Calculated properties

formula & space group & case & functional & result \\
\hline
UFeBa2O6 & Fm-3m & arsenic interstitial (As_i) & r²SCAN+U & binding energy of one added As atom -4.58 eV; volume that one added As atom takes up 41.9 Å³; change of the cell's net moment with one As atom added -3 μB \\
MoTa4As4 & I4/m & (110) surface plane & PBEsol & surface energy 1.1 J/m² \\